When Co6AlGaSi4 in P6/mmm is calculated with HISS (remark: doubtful), the spin polarisation near the Fermi level is 5.38 %. We ran r2SCAN+D3(BJ) on TiNb3S4Se4 in P3m1 (at 6 GPa) and found that its spin polarisation near the Fermi level is -30.05 % and its largest spin moment on one atom is 0.498 μB. We ran r²SCAN on ZrVMoN3 in #107 (on the lattice of ZrTiMoN3) (remark: doubtful) and found that its spin polarisation near the Fermi level is 13.86 % and its largest spin moment on one atom is 1.955 μB. When BaV3O8 in #12 (+2% biaxial strain in the (001) plane, other dimensions held) is calculated with PBEsol, the spin polarisation near the Fermi level is 77.20 %, the largest spin moment on one atom is 0.810 μB, the energy relative to the unstrained cell is 5.233 meV/atom and the mean in-plane stress, positive in tension is 3.156 GPa. When CeBiTe in #129 is calculated with PBEsol, the spin polarisation near the Fermi level is 88.94 % and the largest spin moment on one atom is 0.722 μB. We ran LDA (VWN) on Mn4Fe2AlGa in #47 and found that its spin polarisation near the Fermi level is 10.36 % and its largest spin moment on one atom is 1.798 μB. We ran TASK on Al2CuInO5 in #156 (on the lattice of Sc2CuInO5) (remark: doubtful) and found that its spin polarisation near the Fermi level is -56.25 %. We ran AM05 on Fe4PtPd in #216 (spins parallel) (remark: doubtful) and found that its spin polarisation near the Fermi level is 0.19 %. When MoRu4Ge3 in #139 is calculated with GAM (remark: doubtful), the spin polarisation near the Fermi level is 60.93 %. When LaCuSb2O7Cl in #123 is calculated with r²SCAN, the spin polarisation near the Fermi level is -60.10 % and the largest spin moment on one atom is 0.696 μB. We ran PBEsol on HfZrTi2Mn2Ru2 in #115 (remark: doubtful) and found that its spin polarisation near the Fermi level is -30.14 %. We ran PBEsol on Mg2LaSmCu4 in #187 (+0.5% uniaxial strain along [0001]) and found that its spin polarisation near the Fermi level is 65.26 %, its largest spin moment on one atom is 5.510 μB, its energy relative to the unstrained cell is 0.026 meV/atom and its uniaxial stress, positive in tension is 0.110 GPa. When FeCo4Pt8 in #12 (at 8 GPa) is calculated with r²SCAN, the spin polarisation near the Fermi level is -42.25 % and the largest spin moment on one atom is 3.383 μB. We ran r²SCAN on V4O9 in #62 and found that its spin polarisation near the Fermi level is 91.95 % and its largest spin moment on one atom is 0.995 μB. We ran PBEsol on MnCo2Al in P4/mmm and found that its spin polarisation near the Fermi level is 68.94 %, its largest spin moment on one atom is 2.819 μB and its energy relative to the Fm-3m order is 30.16 meV/atom. We ran rev-vdW-DF2 on RbCuScF6 in P312 (on the lattice of RbCuAlF6) and found that its spin polarisation near the Fermi level is -100 % and its largest spin moment on one atom is 0.735 μB. When Rh2Ni3 in #71 (+1.5% biaxial strain in the (001) plane, other dimensions held) is calculated with PBEsol, the spin polarisation near the Fermi level is -6.89 % and the mean in-plane stress, positive in tension is 6.994 GPa. When RhPd3 in #47 is calculated with HSE06, the spin polarisation near the Fermi level is -66.94 %. When Fe2Mn3Pt2Ni in #25 is calculated with r²SCAN, the spin polarisation near the Fermi level is -53.53 % and the largest spin moment on one atom is 3.822 μB. We ran PBEsol on Hf2ZrVN4 in #47 (at 9 GPa) and found that its spin polarisation near the Fermi level is 17.19 %, its magnetocrystalline anisotropy (positive for an easy axis) is 0.003 meV/atom, its magnetocrystalline anisotropy per volume (positive for an easy axis) is 0.047 MJ/m³ and its orbital moment of the most magnetic element is -0.015 μB. When MnSiN2 in P63/mmc (on the lattice of MnCN2) is calculated with HISS (remark: doubtful), the spin polarisation near the Fermi level is 68.42 %. When Hf2Co3Zn in #164 is calculated with r²SCAN (remark: doubtful), the spin polarisation near the Fermi level is 20.86 %. We ran LDA on CoNi5Cu4 in #123 (remark: doubtful) and found that its spin polarisation near the Fermi level is -31.06 %. When TaWCo4Al2 in P4/mmm is calculated with PBEsol (remark: doubtful), the spin polarisation near the Fermi level is -41.33 %, the magnetocrystalline anisotropy (positive for an easy axis) is -0.052 meV/atom and the magnetocrystalline anisotropy per volume (positive for an easy axis) is -0.668 MJ/m³. We ran PBEsol on SrCuF6 in #166 and found that its spin polarisation near the Fermi level is 90.11 %. When MoSn3Te8 in #156 is calculated with mTASK, the spin polarisation near the Fermi level is 20.21 %. When Fe3AlN4 in #160 (+1.2% biaxial strain in the (0001) plane) is calculated with PBEsol (remark: doubtful: the run may have ended in a false, metastable or unconverged electronic or spin state), the spin polarisation near the Fermi level is -2.48 %. When CaLa2RhO6 in #148 (-1.5% biaxial strain in the (0001) plane) is calculated with OFR2, the spin polarisation near the Fermi level is -92.16 % and the largest spin moment on one atom is 0.606 μB. We ran mBEEF on MoReTe4 in #187 and found that its spin polarisation near the Fermi level is 53.24 % and its largest spin moment on one atom is 0.781 μB. We ran PBEsol on FeCd2SeTe2 in #12 and found that its spin polarisation near the Fermi level is -0.48 % and its largest spin moment on one atom is 2.510 μB. We ran PBEsol on RhPt4Ag3 in #156 and found that its spin polarisation near the Fermi level is -2.38 %. When RbTiBr3 in #194 (-0.8% biaxial strain in the (11-20) plane) is calculated with LDA (remark: doubtful), the spin polarisation near the Fermi level is 71.37 %.